DFT results

We ran r2SCAN+SOC on electron carriers in In<sub>3</sub>VO<sub>7</sub> (Cmcm) and found that its Seebeck coefficient α for a doping density of 1e+18/cm³ at 600 K is -713 uV/K, its Seebeck coefficient α for a doping density of 1e+19/cm³ at 600 K is -515 uV/K, its Seebeck coefficient α for a doping density of 1e+20/cm³ at 600 K is -320 uV/K and its Seebeck coefficient α for a doping density of 1e+21/cm³ at 600 K is -142 uV/K. We ran r2SCAN+SOC on hole transport in C<sub>24</sub>H<sub>20</sub>BRb (I-42m) (remark: The holes are so heavy that they may hop rather than move in bands, which the calculation assumes) and found that its Seebeck coefficient α for a doping density of 1e+18/cm³ at 600 K is 813 uV/K, its Seebeck coefficient α for a doping density of 1e+19/cm³ at 600 K is 614 uV/K, its Seebeck coefficient α for a doping density of 1e+20/cm³ at 600 K is 415 uV/K and its Seebeck coefficient α for a doping density of 1e+21/cm³ at 600 K is 210 uV/K. When hole transport in In<sub>4</sub>AsP<sub>3</sub> (P-43m) is calculated with HSE06+SOC, the Seebeck coefficient α for a doping density of 1e+18/cm³ at 600 K is 591 uV/K, the Seebeck coefficient α for a doping density of 1e+19/cm³ at 600 K is 395 uV/K, the Seebeck coefficient α for a doping density of 1e+20/cm³ at 600 K is 214 uV/K and the Seebeck coefficient α for a doping density of 1e+21/cm³ at 600 K is 83 uV/K. When holes in Na2B2O4(OH)4·6H2O (P-1) is calculated with HSE06+SOC (remark: The holes are so heavy that they may hop rather than move in bands, which the calculation assumes), the Seebeck coefficient α for a doping density of 1e+18/cm³ at 600 K is 772 uV/K, the Seebeck coefficient α for a doping density of 1e+19/cm³ at 600 K is 574 uV/K, the Seebeck coefficient α for a doping density of 1e+20/cm³ at 600 K is 374 uV/K and the Seebeck coefficient α for a doping density of 1e+21/cm³ at 600 K is 167 uV/K. When hole transport in Na<sub>2</sub>GeTeO<sub>6</sub> (P-31c) is calculated with r2SCAN+SOC (remark: The holes are so heavy that they may hop rather than move in bands, which the calculation assumes), the Seebeck coefficient α for a doping density of 1e+18/cm³ at 600 K is 923 uV/K, the Seebeck coefficient α for a doping density of 1e+19/cm³ at 600 K is 725 uV/K, the Seebeck coefficient α for a doping density of 1e+20/cm³ at 600 K is 526 uV/K and the Seebeck coefficient α for a doping density of 1e+21/cm³ at 600 K is 328 uV/K. We ran HSE06+SOC on electron carriers in PbO<sub>2</sub> (C2/m) and found that its Seebeck coefficient α for a doping density of 1e+18/cm³ at 600 K is -371 uV/K, its Seebeck coefficient α for a doping density of 1e+19/cm³ at 600 K is -184 uV/K and its Seebeck coefficient α for a doping density of 1e+20/cm³ at 600 K is -57 uV/K. When electron carriers in CuPtAsS<sub>2</sub> (Cmc2<sub>1</sub>) is calculated with HSE06+SOC, the Seebeck coefficient α for a doping density of 1e+18/cm³ at 600 K is -356 uV/K, the Seebeck coefficient α for a doping density of 1e+19/cm³ at 600 K is -370 uV/K, the Seebeck coefficient α for a doping density of 1e+20/cm³ at 600 K is -208 uV/K and the Seebeck coefficient α for a doping density of 1e+21/cm³ at 600 K is -109 uV/K. We ran r2SCAN+SOC on holes in ScCl3 (R-3) and found that its Seebeck coefficient α for a doping density of 1e+18/cm³ at 600 K is 724 uV/K, its Seebeck coefficient α for a doping density of 1e+19/cm³ at 600 K is 526 uV/K, its Seebeck coefficient α for a doping density of 1e+20/cm³ at 600 K is 329 uV/K and its Seebeck coefficient α for a doping density of 1e+21/cm³ at 600 K is 153 uV/K. When electron carriers in La<sub>2</sub>OSeF<sub>2</sub> (R-3m) is calculated with r2SCAN+SOC, the Seebeck coefficient α for a doping density of 1e+18/cm³ at 600 K is -676 uV/K, the Seebeck coefficient α for a doping density of 1e+19/cm³ at 600 K is -477 uV/K, the Seebeck coefficient α for a doping density of 1e+20/cm³ at 600 K is -281 uV/K and the Seebeck coefficient α for a doping density of 1e+21/cm³ at 600 K is -102 uV/K. When electron carriers in tilasite (CaMg(AsO<sub>4</sub>)F) is calculated with r2SCAN+SOC, the Seebeck coefficient α for a doping density of 1e+18/cm³ at 600 K is -493 uV/K, the Seebeck coefficient α for a doping density of 1e+19/cm³ at 600 K is -298 uV/K and the Seebeck coefficient α for a doping density of 1e+20/cm³ at 600 K is -124 uV/K. We ran DFT-HSE06 on hole transport in Ba<sub>2</sub>SmNbO<sub>6</sub> (Fm-3m) and found that its Seebeck coefficient α for a doping density of 1e+18/cm³ at 600 K is 825 uV/K, its Seebeck coefficient α for a doping density of 1e+19/cm³ at 600 K is 627 uV/K, its Seebeck coefficient α for a doping density of 1e+20/cm³ at 600 K is 429 uV/K and its Seebeck coefficient α for a doping density of 1e+21/cm³ at 600 K is 233 uV/K. We ran r2SCAN+SOC on electron carriers in VBO<sub>4</sub> (I-4) (remark: The electrons are so heavy that they may hop rather than move in bands, which the calculation assumes) and found that its Seebeck coefficient α for a doping density of 1e+18/cm³ at 600 K is -848 uV/K, its Seebeck coefficient α for a doping density of 1e+19/cm³ at 600 K is -649 uV/K, its Seebeck coefficient α for a doping density of 1e+20/cm³ at 600 K is -451 uV/K and its Seebeck coefficient α for a doping density of 1e+21/cm³ at 600 K is -255 uV/K. We ran DFT-HSE06 on positive charge carriers (holes) in TbCu4In (F-43m, no. 216) and found that its Seebeck coefficient α for a doping density of 1e+18/cm³ at 600 K is 20 uV/K, its Seebeck coefficient α for a doping density of 1e+19/cm³ at 600 K is 27 uV/K, its Seebeck coefficient α for a doping density of 1e+20/cm³ at 600 K is 92 uV/K and its Seebeck coefficient α for a doping density of 1e+21/cm³ at 600 K is 139 uV/K. When hole transport in HfPtSi (Pnma) is calculated with r2SCAN+SOC (remark: The undoped crystal's own electrons and holes change the coefficient by 10 μV/K or more up to 10²⁰ per cm³ at 300 K, up to 10²¹ at 600 K and up to 10²¹ at 900 K, and the second set's often at heavier doping and lower temperature too. Those values, of which some even have their sign reversed, hang on the overlap, and on giving electrons and holes the same relaxation time. HSE06 gives these bands no gap), the Seebeck coefficient α for a doping density of 1e+18/cm³ at 600 K is -8 uV/K, the Seebeck coefficient α for a doping density of 1e+19/cm³ at 600 K is -6 uV/K, the Seebeck coefficient α for a doping density of 1e+20/cm³ at 600 K is 10 uV/K and the Seebeck coefficient α for a doping density of 1e+21/cm³ at 600 K is 68 uV/K. When electrons in Ba3In2O5F2 (I4/mmm) is calculated with r2SCAN+SOC, the Seebeck coefficient α for a doping density of 1e+18/cm³ at 600 K is -476 uV/K, the Seebeck coefficient α for a doping density of 1e+19/cm³ at 600 K is -281 uV/K and the Seebeck coefficient α for a doping density of 1e+20/cm³ at 600 K is -111 uV/K. We ran r2SCAN+SOC on hole carriers in beta1-K2ThF6 (remark: The holes are so heavy that they may hop rather than move in bands, which the calculation assumes) and found that its Seebeck coefficient α for a doping density of 1e+18/cm³ at 600 K is 849 uV/K, its Seebeck coefficient α for a doping density of 1e+19/cm³ at 600 K is 651 uV/K, its Seebeck coefficient α for a doping density of 1e+20/cm³ at 600 K is 453 uV/K and its Seebeck coefficient α for a doping density of 1e+21/cm³ at 600 K is 256 uV/K. We ran HSE06+SOC on electron carriers in Sr<sub>3</sub>Lu<sub>2</sub>O<sub>6</sub> (I4/mmm) and found that its Seebeck coefficient α for a doping density of 1e+18/cm³ at 600 K is -471 uV/K, its Seebeck coefficient α for a doping density of 1e+19/cm³ at 600 K is -277 uV/K, its Seebeck coefficient α for a doping density of 1e+20/cm³ at 600 K is -119 uV/K and its Seebeck coefficient α for a doping density of 1e+21/cm³ at 600 K is -57 uV/K. We ran r2SCAN+SOC on electron carriers in zabuyelite (Li<sub>2</sub>CO<sub>3</sub>) (C2/c) and found that its Seebeck coefficient α for a doping density of 1e+18/cm³ at 600 K is -697 uV/K, its Seebeck coefficient α for a doping density of 1e+19/cm³ at 600 K is -499 uV/K, its Seebeck coefficient α for a doping density of 1e+20/cm³ at 600 K is -302 uV/K and its Seebeck coefficient α for a doping density of 1e+21/cm³ at 600 K is -119 uV/K. When hole transport in defect chalcopyrite CdAl<sub>2</sub>Se<sub>4</sub> is calculated with r2SCAN+SOC, the Seebeck coefficient α for a doping density of 1e+18/cm³ at 600 K is 757 uV/K, the Seebeck coefficient α for a doping density of 1e+19/cm³ at 600 K is 558 uV/K, the Seebeck coefficient α for a doping density of 1e+20/cm³ at 600 K is 362 uV/K and the Seebeck coefficient α for a doping density of 1e+21/cm³ at 600 K is 176 uV/K. We ran r2SCAN+SOC on electron carriers in TaNiP (Pnma) (remark: The undoped crystal's own electrons and holes change the coefficient by 10 μV/K or more up to 10²⁰ per cm³ at 300 K, up to 10²¹ at 600 K and up to 10²¹ at 900 K, and the second set's often at heavier doping and lower temperature too. Those values, of which some even have their sign reversed, hang on the overlap, and on giving electrons and holes the same relaxation time. r2SCAN can close a real gap. HSE06 gives these bands no gap) and found that its Seebeck coefficient α for a doping density of 1e+18/cm³ at 600 K is 13 uV/K, its Seebeck coefficient α for a doping density of 1e+19/cm³ at 600 K is 12 uV/K, its Seebeck coefficient α for a doping density of 1e+20/cm³ at 600 K is 5 uV/K and its Seebeck coefficient α for a doping density of 1e+21/cm³ at 600 K is -52 uV/K. We ran r2SCAN+SOC on hole transport in Sr<sub>3</sub>MgSb<sub>2</sub>O<sub>9</sub> (P-3m1) and found that its Seebeck coefficient α for a doping density of 1e+18/cm³ at 600 K is 793 uV/K, its Seebeck coefficient α for a doping density of 1e+19/cm³ at 600 K is 594 uV/K, its Seebeck coefficient α for a doping density of 1e+20/cm³ at 600 K is 397 uV/K and its Seebeck coefficient α for a doping density of 1e+21/cm³ at 600 K is 204 uV/K. When electron carriers in Cs<sub>2</sub>PdF<sub>6</sub> (Fm-3m) is calculated with HSE06+SOC, the Seebeck coefficient α for a doping density of 1e+18/cm³ at 600 K is -789 uV/K, the Seebeck coefficient α for a doping density of 1e+19/cm³ at 600 K is -590 uV/K, the Seebeck coefficient α for a doping density of 1e+20/cm³ at 600 K is -392 uV/K and the Seebeck coefficient α for a doping density of 1e+21/cm³ at 600 K is -194 uV/K. We ran HSE06+SOC on electron carriers in TiNiSi-type TiPtGe and found that its Seebeck coefficient α for a doping density of 1e+18/cm³ at 600 K is 5 uV/K, its Seebeck coefficient α for a doping density of 1e+19/cm³ at 600 K is 2 uV/K, its Seebeck coefficient α for a doping density of 1e+20/cm³ at 600 K is -23 uV/K and its Seebeck coefficient α for a doping density of 1e+21/cm³ at 600 K is -55 uV/K. When electrons in Zr(H2PO4)(PO4)·2H2O (P21) is calculated with r2SCAN+SOC (remark: The electrons are so heavy that they may hop rather than move in bands, which the calculation assumes), the Seebeck coefficient α for a doping density of 1e+18/cm³ at 600 K is -778 uV/K, the Seebeck coefficient α for a doping density of 1e+19/cm³ at 600 K is -580 uV/K, the Seebeck coefficient α for a doping density of 1e+20/cm³ at 600 K is -382 uV/K and the Seebeck coefficient α for a doping density of 1e+21/cm³ at 600 K is -190 uV/K.